{"compound": "tetragonal BaPtSi3", "space_group": "I4mm", "system": "(1 0 0) surface plane, 4.4-Å-thick slab", "method": "DFT-r2SCAN", "remark": "doubtful", "density of states within about 0.2 eV of the Fermi energy [states/eV per atom]": 0.508}